DFT results

- ordered Sn$_{0.25}$Si$_{0.25}$Ge$_{0.5}$C (I2$_{1}$2$_{1}$2$_{1}$): DFT (PBEsol) energy of mixing from SiGeC2 and SnGeC2 in the P-4m2 structure 3.693 meV/atom